First-principles data

Formula, Symmetry, Functional, Result, measured
beta-MoSi2, No. 180, HSE06, calculated minimum direct band gap 1.11 eV, -
cubic InI, No. 221, HSEsol, calculated minimum direct band gap 1.41 eV; calculated E_g (with SOC) 0.66 eV; ρ 5.72 g/cc; energy relative to the most stable decomposition products 59 meV per atom, "InI (orthorhombic, Cmcm): density 5.31 g/cm³ (298 K)"
RbAgS, Cmcm, HSE06, calculated minimum direct band gap 3.33 eV, -
Sc3SeI7, P3m1, HSE06, calculated minimum direct band gap 2.65 eV, -
rhombohedral BaB2O4, No. 148, r2SCAN, calculated minimum direct band gap 5.21 eV, -
monoclinic ordered Na0.4Li0.6BO2, No. 14, HSE06, calculated minimum direct band gap 6.91 eV; ρ 2.34 g/cc, -
orthorhombic IrSI, No. 62, HSE06, calculated minimum direct band gap 1.82 eV, -
rhombohedral PI3, No. 160, HSE06+D3, calculated minimum direct band gap 2.52 eV; ρ 4.56 g/cc; energy relative to the most stable decomposition products 14 meV per atom, "PI3 (hexagonal, P63): density 4.18 g/cm³ (X-ray density)"
cubic Tl3ZnCl5, No. 225, HSE06, calculated minimum direct band gap 4.56 eV, -
orthorhombic Sr3Co2O6, No. 71, r2SCAN, calculated minimum direct band gap 0.72 eV, -
monoclinic IrVO4, No. 7, HSE06, calculated minimum direct band gap 0.71 eV, -
orthorhombic LiCoF4, No. 30, PBE+U, calculated minimum direct band gap 2.14 eV, -
rhombohedral Ba2SeI2, No. 166, HSE06, calculated minimum direct band gap 3.89 eV, -
cubic SrReO3, No. 221, HSE06, calculated minimum direct band gap 2.82 eV; ρ 8.53 g/cc, -
orthorhombic LaP3O9, No. 20, r2SCAN, calculated minimum direct band gap 5.55 eV, -
orthorhombic CuHgSBr, No. 51, HSE06, calculated minimum direct band gap 1.95 eV, -
orthorhombic KC2N3, No. 44, HSE06, calculated minimum direct band gap 5.25 eV, -
triclinic AgMo2F14, No. 2, r2SCAN+U, calculated minimum direct band gap 1.69 eV, -
SrCuCrF7, Imma, HSE06, calculated minimum direct band gap 4.30 eV, -
monoclinic Cu2SiSe3, No. 9, HSE06, calculated minimum direct band gap 1.40 eV, -
trigonal Tl3LuV2O8, No. 164, HSE06, calculated minimum direct band gap 4.14 eV, -
LiTiVO4, Pmn21, r2SCAN+U, calculated minimum direct band gap 0.90 eV, -
rhombohedral CsLuS2, No. 166, HSE06, calculated minimum direct band gap 3.76 eV, -
monoclinic Mg2In2Te2Se3, No. 5, HSE06+D3, calculated minimum direct band gap 2.18 eV; ρ 4.89 g/cc; energy relative to the most stable decomposition products 78 meV per atom, -
cubic perovskite RbVF3, -, r2SCAN, calculated minimum direct band gap 2.93 eV, -
tetragonal RbMn2CuSb2, No. 129, r2SCAN, calculated minimum direct band gap 0.11 eV, -
tetragonal Sr2MgO2Br2, No. 139, HSE06, calculated minimum direct band gap 5.64 eV, -
KCuPdO2, Imma, HSE06, calculated minimum direct band gap 3.22 eV, -
orthorhombic LiLuO2, No. 61, r2SCAN, calculated minimum direct band gap 5.06 eV, -
monoclinic (Se5S3)(Br2)2, No. 8, HSE06, calculated minimum direct band gap 2.12 eV, -
rhombohedral Li2Y2CdTe5, No. 160, HSE06, calculated minimum direct band gap 2.31 eV; ρ 4.84 g/cc; energy relative to the most stable decomposition products 28 meV per atom, -
orthorhombic Bi2WO6, No. 41, HSE06, calculated minimum direct band gap 3.31 eV, -